{"compound": "ordered Cd₀.₈Hg₀.₂Se", "space_group": "No. 156", "system": "+2.4% biaxial strain in the (0001) plane", "method": "Stillinger-Weber (force field)", "volume per atom [Å^3/atom]": 28.7}
{"compound": "LiCo₃O₆", "space_group": "No. 12", "method": "DFT (PBEsol)", "volume per atom [Å^3/atom]": 9.7}
{"compound": "ZrTe2", "space_group": "P-3m1", "method": "DFT-LDA", "volume per atom [Å^3/atom]": 27.7}
{"compound": "TiHf₂CN₂", "space_group": "No. 164", "method": "PET-OMat-S (machine-learned potential)", "volume per atom [Å^3/atom]": 11.3}
{"compound": "ordered Cd₀.₅Zn₀.₅Te", "space_group": "No. 115", "system": "-1.5% uniaxial strain along [100]", "method": "DFT (PBEsol)", "volume per atom [Å^3/atom]": 30.8}
{"compound": "Rh₂NiAgAl₁₂", "space_group": "No. 139", "system": "at 8 GPa", "method": "DFT (PBEsol)", "volume per atom [Å^3/atom]": 14.1}
{"compound": "RuAl2", "space_group": "I4/mmm", "method": "DFT (PBE)", "volume per atom [Å^3/atom]": 14.0}
{"compound": "SrCaPI", "space_group": "No. 25", "system": "at 3 GPa", "method": "optB88-vdW", "volume per atom [Å^3/atom]": 37.9}
{"compound": "ordered Hf₀.₂₅Zr₀.₇₅O₂", "space_group": "No. 47", "method": "MACE-MPA-0 (machine-learned potential)", "volume per atom [Å^3/atom]": 13.2}
{"compound": "HgCdSTe", "space_group": "No. 160", "system": "+0.75% biaxial strain in the (10-10) plane", "method": "DFT (PBEsol)", "volume per atom [Å^3/atom]": 29.6}
{"compound": "In3As2Sb", "space_group": "I-4m2", "method": "AM05", "volume per atom [Å^3/atom]": 30.5}
{"compound": "Al3As2Sb", "space_group": "P3m1", "system": "+1% biaxial strain in the (10-10) plane", "method": "r2SCAN+rVV10", "volume per atom [Å^3/atom]": 25.2}